First-principles data

[HSE06+D3] Al2GeS4 (P31m, no. 157): energy of formation = -0.86 eV per atom
[r²SCAN] Cu2Ge2WSe4S4 (P-42m, no. 111): energy of formation = -0.41 eV per atom
[HSE06] Al2Cr2V2O9 (P-3c1, no. 165): energy of formation = -2.73 eV per atom
[r²SCAN] CuPN2 (I-42d, no. 122): energy of formation = -0.27 eV per atom
[r²SCAN] Sc2Fe3Co (P4332, no. 212): energy of formation = -0.25 eV per atom
[r²SCAN] zirconium(IV) nitride (P63/m, no. 176): energy of formation = -1.65 eV per atom
[r²SCAN+rVV10] germanium monosulfide (Pm, no. 6): energy of formation = -0.26 eV per atom [observed: GeS (Pnma): formation enthalpy = -69 kJ/mol (298 K)]
[r²SCAN+rVV10] MgBeSn2As4 (I-4): energy of formation = -0.30 eV per atom
[r²SCAN] Hf5Ta2W2C9 (P-3m1, no. 164): energy of formation = -0.80 eV per atom
[GGA-PBEsol] Ti13Si4B22 (Pmmm, no. 47): energy of formation = -1.02 eV per atom
[GGA-PBEsol] LuTiSi (P4/nmm, no. 129): energy of formation = -0.70 eV per atom
[r²SCAN] Ca2BeZn3P4 (P21/m, no. 11): energy of formation = -0.84 eV per atom
[r²SCANh] GdAg7NbV7O8F32 (P1): energy of formation = -2.68 eV per atom
[r²SCAN+rVV10] Na2(BH4)Cl (P-3m1, no. 164): energy of formation = -0.80 eV per atom
[r²SCAN] MgZn2In4Al3SnSbN12 (P1): energy of formation = -0.50 eV per atom
[r²SCAN] TeSO6 (C2/m, no. 12): energy of formation = -1.02 eV per atom